Calculations on C on N's site next to O on N's site in β-Si3N4 (space group P63/m) (charge 0, on the N site with 3 Si at 1.73 to 1.74 Å and the N site with 3 Si at 1.73 Å) with r2SCAN meta-GGA (remark: such values missed their lab check) yield an initial-state N 1s core-level shift (CLS) in binding energy vs. pristine bulk, mean over 2 atoms 2.5 Å from the defect centre of 0.02 eV, an initial-state shift in N 1s core-electron binding energy (ΔCEBE) from its perfect-crystal value, for a single atom 3.2 Å from the defect center of 0.12 eV, an initial-state ΔEB(N 1s), defective minus perfect crystal, for a single atom 3.6 Å from the defect centre (lower signed value of 2 site types there) of -0.25 eV, a mean N 1s BE shift vs. defect-free bulk in the initial-state approximation (2 atoms 3.6 Å from the defect centre, higher-valued of 2 groups at this distance) of 0.28 eV, an initial-state shift in N 1s core-electron binding energy (ΔCEBE) from its perfect-crystal value, for a single atom 3.7 Å from the defect center of -0.25 eV and an initial-state N 1s core-level shift (CLS) in binding energy vs. pristine bulk, mean over 2 atoms 4.0 Å from the defect centre of 0.28 eV.